{"compound": "diamond cubic Si", "space_group": "Fd-3m", "system": "B on Si's site next to a vacancy of Si, charge 0, spin 1/2, about Cs symmetry, nucleus: Si with 4 Si at 2.34 to 2.38 Å, 5.94 Å from the atom with the most spin, mean of 2 alike", "method": "r2SCAN on HSE06 geometries", "atomic spin population (Voronoi partitioning) [electrons]": 0.026}